[r²SCAN+U] CaMnRuO6 (space group P312, No. 149): mean Bader atomic volume of calcium = 12.2 Å^3, mean Bader atomic volume of manganese = 6.5 Å^3, mean Bader atomic volume of ruthenium = 9.4 Å^3, mean Bader atomic volume of oxygen = 13.5 Å^3
[r2SCAN] Sr2Cu2ZrS5 (space group C2/m, No. 12): mean Bader atomic volume of strontium = 18.4 Å^3, mean Bader atomic volume of copper = 12.8 Å^3, mean Bader atomic volume of zirconium = 12.7 Å^3, mean Bader atomic volume of sulfur = 26.4 Å^3
[r²SCAN+rVV10] La2NI3 (space group C2/m, No. 12): mean Bader atomic volume of lanthanum = 22.3 Å^3, mean Bader atomic volume of nitrogen = 19.4 Å^3, mean Bader atomic volume of iodine = 46.0 Å^3
[r2SCAN] NbFe2Ni (space group P4/mmm, No. 123): mean Bader atomic volume of niobium = 12.9 Å^3, mean Bader atomic volume of iron = 12.2 Å^3, mean Bader atomic volume of nickel = 12.9 Å^3